Calculated properties

1. Mn2Ge (space group P63/mmc), -3% uniaxial strain along [0001], other dimensions held: mBEEF (remark: doubtful) energy difference ΔE with respect to the unstrained lattice 8.432 meV/atom, longitudinal stress in uniaxial tension (+) or compression (−) -4.047 GPa
2. Pb₂Se₃ (space group R3̄c), +1% biaxial strain in the (0001) plane, other dimensions held: GFN1-xTB (tight binding) energy difference ΔE with respect to the unstrained lattice 2.688 meV/atom, average in-plane stress (tensile positive) 1.294 GPa
3. CdZn5Se4Te2 (space group P31m), -0.8% biaxial strain in the (0001) plane: Stillinger-Weber (force field) energy difference ΔE with respect to the unstrained lattice 1.413 meV/atom, average in-plane stress (tensile positive) -1.130 GPa
4. BaCu₂O₂ (space group I4₁/amd), +3% biaxial strain in the (001) plane: rigid-ion Morse (force field) (remark: doubtful: it relaxed to a cell whose proportions differ from the given one's by over 8%) energy difference ΔE with respect to the unstrained lattice 6.296 meV/atom, average in-plane stress (tensile positive) 1.944 GPa
5. Ba2LaSbO6 (space group R-3), -1% biaxial strain in the (0001) plane: DFT-PBEsol energy difference ΔE with respect to the unstrained lattice 2.180 meV/atom, average in-plane stress (tensile positive) -2.036 GPa
6. La₂PdCuO₆ (space group R3̄), +3% biaxial strain in the (0001) plane: MACE-MPA-0 (machine-learned potential) energy difference ΔE with respect to the unstrained lattice 16.56 meV/atom, average in-plane stress (tensile positive) 6.958 GPa
7. Cu3Ag2Sn (space group Amm2), +3.6% uniaxial strain along [100], other dimensions held: PET-OMat-S (machine-learned potential) energy difference ΔE with respect to the unstrained lattice 6.927 meV/atom, longitudinal stress in uniaxial tension (+) or compression (−) 3.863 GPa
8. Cs2CaMn2Te4 (space group C2/m), +2.4% biaxial strain in the (010) plane: PET-OMat-S (machine-learned potential) energy difference ΔE with respect to the unstrained lattice 4.656 meV/atom, average in-plane stress (tensile positive) 0.780 GPa